Computed values

We ran hybrid DFT (HSE06) on B on C's site next to Si on C's site in C in Fd-3m (charge 0, spin 1/2, about C3v symmetry, nucleus: C with 3 C at 1.52 to 1.53 Å and 1 Si at 1.73 Å, 2.9 Å from the atom with the most spin, mean of 3 alike) and found that its isotropic ¹³C hyperfine coupling constant is 6.19 MHz, its ¹³C anisotropic hyperfine parameter b (A∥ = a + 2b) is 3.44 MHz, its N↑ − N↓ in the atom's Voronoi cell is 0.022 electrons, its s contribution to the site's PAW-sphere spin magnetisation is 0.001 electrons and its p-orbital spin population in the atom's PAW sphere is 0.014 electrons.